DFT results

In_Ge in rhombohedral GeSb₂Se₄ (space group R3m) (14.3% In) was studied in rVV10, where its a equals 4.094 Å, its c lattice constant equals 39.53 Å, its average distance from the impurity site to the 3 nearest atoms equals 2.796 Å and its change in average atomic volume equals 0.368 %.

rhombohedral Rb₂O (space group R3̄m) was studied in GGA-PBEsol, where its calculated min. direct gap equals 0.550 eV.